{"formula": "diamond cubic Si", "sg": "Fd-3m", "case": "Zn on Si's site next to interstitial Li, charge 0, spin 1/2, about C1 symmetry", "xc": "PBEsol on HSE06 geometries", "remark": "probably depends on the cell's size", "integrated spin density summed over all Li sites [electrons]": 0.01, "integrated spin density summed over all Si sites [electrons]": 0.93, "integrated spin density summed over all Zn sites [electrons]": 0.06}